r²SCAN+rVV10 gives amorphous Zn-In-Sn-O (cation ratio Zn:In:Sn = 41:38:21) (remark: a learned potential made the glass; this method failed its lab check; its conductivities tend to be low) a Allen-Feldman thermal conductivity (100 K) of 0.464 W/(m K), a Allen-Feldman thermal conductivity (150 K) of 0.603 W/(m K), a Allen-Feldman thermal conductivity (200 K) of 0.698 W/(m K), a Allen-Feldman thermal conductivity (250 K) of 0.762 W/(m K), a Allen-Feldman thermal conductivity (400 K) of 0.859 W/(m K) and a Allen-Feldman thermal conductivity (500 K) of 0.887 W/(m K).